At the HSE06 level, alpha-quartz-type GaAsO4 (P3121) shows a complexity factor of the electrons in HSE06 of 1, an electron mass in HSE06, in the lightest direction of 0.41 mₑ, an electron mass in HSE06, in the heaviest direction of 0.45 mₑ, a least vertical distance from the electrons' band to the next, near its edge, in HSE06 of 1.36 eV, an assured complexity factor of the electrons in HSE06 of 1 and an assured density-of-states mass of the electrons in HSE06 of 0.43 mₑ.
According to HSE06, Sr₃Ga₂O₆ (I4/mmm) has a complexity factor of the electrons in HSE06 of 1.1, an electron mass in HSE06, in the lightest direction of 0.32 mₑ, an electron mass in HSE06, in the heaviest direction of 0.92 mₑ, a least vertical distance from the electrons' band to the next, near its edge, in HSE06 of 1.55 eV, an assured complexity factor of the electrons in HSE06 of 1.1 and an assured density-of-states mass of the electrons in HSE06 of 0.44 mₑ.